Computed values

[DFT-r2SCAN] K₂AsHF₆ (space group P1, No. 1), Vac_K⁰ center (6-fold site), cell size N_atoms = 30: M_tot per cell = 1 Bohr magnetons, largest single-site spin moment (m_max) = 0.212 Bohr magnetons
[DFT-r2SCAN] ditantalum silicide (space group I4/mcm, No. 140), K_Ta center, 1 out of 16: length of lattice vector a = 6.212 angstrom, lattice parameter c = 5.089 angstrom, mean distance between the dopant and its 15 nearest neighbours = 3.094 angstrom, relative change in volume per atom = 2.209 %
[SOGGA] Cu₃SbTe₄ (space group I4̄2m, No. 121): calculated energy band gap = 0.00 eV
[optB88-vdW] SrPdAl₃ (space group I4mm, No. 107), (100) surface plane, film 13.0 angstroms in thickness: calculated energy band gap = 0.00 eV
[DFT-r2SCAN] ordered Sn₀.₂₅Ge₀.₆₈₇₅Si₀.₀₆₂₅ (space group P3m1, No. 156), Vac_Ge⁰ center (site 1 of 11), 48-atom cell, chemical potentials of the pure elements: formation energy = 2.77 eV
[DFT-HSE06] BaLaSi₂ (space group P2₁/m, No. 11), Lu_Ba center, 1 out of 8: density of states within about 0.4 eV of the Fermi energy = 0.550 states/eV per atom
[HISS] IrNiCuAg₄ (space group Cm, No. 8): density of states within about 0.4 eV of the Fermi energy = 0.350 states/eV per atom, formation energy referenced to the Cm phases of IrNiCu₅ and IrNiAg₅ = 41.27 meV/atom
[DFT-HSE06] Cd₅HgSe₆ (space group P31m, No. 157), Zn_Cd center (site 2 of 2), 1 out of 15: calculated largest energy gap near the Fermi level = 1.327 eV, calculated E_LUMO − E_HOMO = 1.327 eV